Simulation summary

CsAsSe6 (space group No. 31)
functional: r2SCAN+rVV10
net spin moment: 0.0 Bohr magnetons per atom

K2PdSnSe4 (potassium palladium tin selenide) (space group No. 140)
functional: r2SCAN
net spin moment: 0.0 Bohr magnetons per atom

Ba5Sr3Ca8Si8 (barium strontium calcium silicide) (space group No. 99)
functional: r2SCAN+rVV10
net spin moment: 0.0 Bohr magnetons per atom

ReCoB4 (rhenium cobalt boride) (space group No. 51)
functional: PBEsol
net spin moment: 0.0 Bohr magnetons per atom

CaNiSb2 (space group I-42d)
functional: HSE06+D3
net spin moment: 0.0 Bohr magnetons per atom

CaCO3 (space group No. 63)
functional: r2SCAN
net spin moment: 0.0 Bohr magnetons per atom

Sc18Hf4Zn41 intermetallic (space group No. 143)
functional: r2SCAN
net spin moment: 0.0 Bohr magnetons per atom

Ba13Ta16O48 (barium tantalum oxide) (space group No. 123)
functional: r2SCAN
net spin moment: 0.0 Bohr magnetons per atom

K2NaBiO4 (potassium sodium bismuth oxide) (space group No. 13)
functional: r2SCAN+rVV10
net spin moment: 0.0 Bohr magnetons per atom

Ce7SnO16 (cerium tin oxide) (space group No. 225)
functional: r2SCAN
net spin moment: 0.0 Bohr magnetons per atom

BiMn3(IO3)(SeO3)7 (space group No. 1)
functional: HSE06
remark: the magnetic order is undecided
net spin moment: 0.0 Bohr magnetons per atom

Zn3GaOF7 (space group No. 44)
functional: HSE06
net spin moment: 0.0 Bohr magnetons per atom